At the hybrid DFT (HSE06) level, Cs2FeNiO4 in P-1, No. 2 shows a max. atomic moment of 3.67 μ_B, a μ_0M of 0.00 T and an E(lowest non-FM order) − E(FM) of -465 meV per magnetic atom.
According to DFT (r2SCAN), GaGe2LiMn2 in P4mm, No. 99 has a max. atomic moment of 3.52 μ_B, a μ_0M of 0.00 T, an unsigned degree of spin polarisation at E_F of 0.00 % and an E(lowest non-FM order) − E(FM) of -92 meV per magnetic atom.
At the DFT (r2SCAN) level, Ba2P4SiTi in C2/c, No. 15 shows a mean atomic volume of 26 A^3/atom.
According to r²SCAN+U, Ca4NiO5 in P-3m1, No. 164 has a max. atomic moment of 1.70 μ_B, a μ_0M of 0.00 T and an E(lowest non-FM order) − E(FM) of -66 meV per magnetic atom.
According to DFT (r2SCAN), CaHf2MnSe6 in R-3m, No. 166 has a mean atomic volume of 25 A^3/atom.
At the r²SCAN+DMFT at 600 K, paramagnetic level, H2MnN6V11 in Cm, No. 8 (double counting: following, bands: r2scan, kelvin: 600) shows a long-time local moment from DMFT of 1.39 μ_B.
According to r²SCAN+rVV10, In2Sn2S5 in Pmc21 has a mean atomic volume of 24 A^3/atom.
According to r²SCAN+U, CoInO3 in P31c (no spin) has an E_f of -1.5 eV per atom.
According to DFT (r2SCAN), Al9P in P4/mmm has a net magnetic moment μ of 0.0 μB per atom.
At the DFT (r2SCAN) level, a (100) slab of NiO in Fm-3m, No. 225 shows a surface energy γ of 1.1 J/m^2.
At the DFT (r2SCAN) level, K2PZn in R-3m, No. 166 shows an E_f of -0.4 eV per atom.
According to DFT (r2SCAN), Mg6Bi3As in Ia-3 has a mean atomic volume of 29 A^3/atom.
At the DFT (r2SCAN) level, BCo6 in Pbcm, No. 57 shows a net magnetic moment μ of 1.4 μB per atom.
According to DFT (r2SCAN), a (11-20) slab of Co3HfMn3Ni in R-3m, No. 166 has a surface energy γ of 2.3 J/m^2.
At the hybrid DFT (HSE06) level, Be4N4Si in Cm, No. 8 shows a theoretical smallest valence-to-conduction band separation at the same k-point of 5.69 eV.
At the DFT (r2SCAN) level, GeO3Sr2 in P-1, No. 2 shows an E_f of -2.4 eV per atom.
According to DFT (r2SCAN), GaO8TaTi2 in P2/m, No. 10 has an ion-clamped dielectric constant (r²SCAN) of 5.37.
According to r²SCAN+rVV10, AlCuO6Sn2 in P1, No. 1 has a mean atomic volume of 12 A^3/atom.
At the DFT (r2SCAN) level, CuLiO2Sr in P-1, No. 2 shows a mean atomic volume of 14 A^3/atom.
According to PBEsol+DMFT at 600 K with a fixed double counting, C5Co5GeLa6 in Pmmm, No. 47 (double counting: fixed, bands: pbesol, kelvin: 600) has a smaller of the magnetic-ion shares of the valence and conduction band edge states in DMFT, taken as 0 when no gap exists or a wide band sets it of 0.00 %.
According to r²SCAN+U, CoF4Li in I41md, No. 109 has a net magnetic moment μ of 0.0 μB per atom.
According to DFT (r2SCAN), AlN5Si3 in Pm, No. 6 has a calculated density of 3.20 g/cm³, a signed distance to the hull of all other phases (positive above) of 67 meV/atom and an E_coh per atom of 5.91 eV per atom.
At the r²SCAN+rVV10 level, AuS3Sb in P21/m, No. 11 shows a theoretical energy gap of 1.2 eV.
At the r²SCAN+U level, NiO5Si2 in P-1, No. 2 shows a calculated density of 3.93 g/cm³ and a signed distance to the hull of all other phases (positive above) of 152 meV/atom.